Within GGA-PBE, a (010)-oriented orthorhombic TiNbMo2 surface [Imm2] (8.9 Å film) is found to have an avg. NN distance r_NN of 2.641 Å, a film thickness (nucleus to nucleus) of 6.628 Å and a shortest interatomic distance of 2.601 Å.
A sheet of Bi4Sb4Se3STe8 was studied in GGA-PBEsol, where its avg. NN distance r_NN equals 2.930 Å, its out-of-plane distance between the outermost atoms equals 7.310 Å, its unit cell dimension a equals 8.392 Å, its avg. distance from Se to its 3 NNs equals 2.859 Å and its avg. distance from S to its 3 NNs equals 2.742 Å.
a (110)-oriented tetragonal ScGaAlN3 surface [I4mm] (4.3 Å film) was studied in GGA-PBEsol, where its avg. NN distance r_NN equals 2.031 Å, its film thickness (nucleus to nucleus) equals 2.268 Å and its shortest interatomic distance equals 1.983 Å.
a (110)-oriented tetragonal TaNbRu2 surface [P4/mmm] (8.5 Å film) was studied in GGA-PBEsol, where its avg. NN distance r_NN equals 2.628 Å, its film thickness (nucleus to nucleus) equals 6.664 Å and its shortest interatomic distance equals 2.552 Å.
a (100)-oriented alpha-cristobalite silicon dioxide surface (10.2 Å film) was studied in GGA-PBE, where its avg. NN distance r_NN equals 1.597 Å, its film thickness (nucleus to nucleus) equals 9.462 Å and its shortest interatomic distance equals 1.539 Å.
A 2D slab of orthorhombic CrNbSe4 [Pmn21] (1 layer) was studied in rev-vdW-DF2, where its avg. NN distance r_NN equals 2.513 Å, its out-of-plane distance between the outermost atoms equals 3.263 Å, its unit cell dimension a equals 3.462 Å and its lattice parameter b equals 5.890 Å.
Within r²SCAN, a (11-20)-oriented hexagonal BeZrB surface [P-6m2] (8.5 Å film) is found to have an avg. NN distance r_NN of 2.095 Å, a film thickness (nucleus to nucleus) of 6.763 Å and a shortest interatomic distance of 1.847 Å.
a (110)-oriented rutile stannic oxide surface (13.5 Å film) was studied in GGA-PBEsol, where its avg. NN distance r_NN equals 2.033 Å, its film thickness (nucleus to nucleus) equals 12.97 Å and its shortest interatomic distance equals 1.992 Å.
Within GGA-PBE, a (11-20)-oriented trigonal CaAl2PbSi surface [P3m1] (6.5 Å film) is found to have an avg. NN distance r_NN of 2.678 Å, a film thickness (nucleus to nucleus) of 5.518 Å and a shortest interatomic distance of 2.470 Å.
A film, in (0001) orientation, of Zr3CN (about 10 Å thick, with O for the outermost C) was studied in GGA-PBEsol, where its avg. NN distance r_NN equals 2.190 Å, its out-of-plane distance between the outermost atoms equals 9.553 Å and its nearest-neighbor distance between a substituted site and the rest of the film equals 2.082 Å.
Within GGA-PBEsol, a (100)-oriented orthorhombic SnPb2Se2Te surface [Immm] (4.3 Å film) is found to have an avg. NN distance r_NN of 2.829 Å, a film thickness (nucleus to nucleus) of 2.332 Å and a shortest interatomic distance of 2.759 Å.
Within GGA-PBE, the (11-20) surface of RuIr [R-3m] (8.1 Å film) is found to have an avg. NN distance r_NN of 2.594 Å, a film thickness (nucleus to nucleus) of 6.546 Å and a shortest interatomic distance of 2.565 Å.
Within GGA-PBEsol, a (11-20)-oriented rhombohedral NaSbTe2 surface [R-3m] (10.9 Å film) is found to have an avg. NN distance r_NN of 2.996 Å, a film thickness (nucleus to nucleus) of 8.706 Å and a shortest interatomic distance of 2.865 Å.
a (110)-oriented tetragonal Mn2CoNi surface [P4/mmm] (6.1 Å film) was studied in GGA-PBEsol, where its avg. NN distance r_NN equals 2.397 Å, its film thickness (nucleus to nucleus) equals 4.082 Å and its shortest interatomic distance equals 2.317 Å.
The (11-20) surface of CuPt-ordered InGaSb2 [R3m] (9.1 Å film) was studied in GGA-PBE, where its avg. NN distance r_NN equals 2.730 Å, its film thickness (nucleus to nucleus) equals 7.737 Å and its shortest interatomic distance equals 2.675 Å.
A 2D slab of monoclinic FeNiCl4 [C2/m] (2 layers) was studied in rev-vdW-DF2, where its avg. NN distance r_NN equals 2.407 Å, its out-of-plane distance between the outermost atoms equals 8.531 Å and its avg. interlayer spacing equals 5.780 Å.